Q: What does MACE-MPA-0 (machine-learned potential) give for ordered SnSe0.2Te0.8 [#166] (remark: without LO-TO splitting)?
A: The highest phonon wavenumber at q = 0 (without LO–TO splitting) is 135 cm⁻¹.

Q: What does r2SCAN+rVV10 give for C12H4I4O2S4 [#2] (at 8 GPa) (remark: without LO-TO splitting)?
A: The highest phonon wavenumber at q = 0 (without LO–TO splitting) is 3272 cm⁻¹.

Q: What does PBEsol give for YSn2 [P6/mmm] (remark: without LO-TO splitting)?
A: The highest phonon wavenumber at q = 0 (without LO–TO splitting) is 118 cm⁻¹.

Task: estimate the rVV10 result for C7H6Bi2 [#4] (remark: without LO-TO splitting).
Answer: highest phonon wavenumber at q = 0 (without LO–TO splitting) 3088 cm⁻¹

Q: What does PET-OMat-S (machine-learned potential) give for BaMg2Pd [#63] (remark: without LO-TO splitting)?
A: The highest phonon wavenumber at q = 0 (without LO–TO splitting) is 237 cm⁻¹.

Q: What does MACE-MPA-0 (machine-learned potential) give for Ba2SnO4 [Fddd] (remark: without LO-TO splitting)?
A: The highest phonon wavenumber at q = 0 (without LO–TO splitting) is 599 cm⁻¹.

Task: estimate the PET-OMAD-S (machine-learned potential) result for Ta3Pt4 [#139] (remark: without LO-TO splitting).
Answer: highest phonon wavenumber at q = 0 (without LO–TO splitting) 186 cm⁻¹

Task: estimate the PBEsol result for SnHgSe2 [I-42d] (remark: without LO-TO splitting).
Answer: highest phonon wavenumber at q = 0 (without LO–TO splitting) 157 cm⁻¹